DFT results

At the r2SCAN level, Pt2Si3 (space group P63/mmc) (spin-unpolarized) shows a V/N of 15.9 Å^3/atom.

According to r²SCAN+rVV10, Mn2GeTaSe6 (space group Pm) has a V/N of 22.5 Å^3/atom.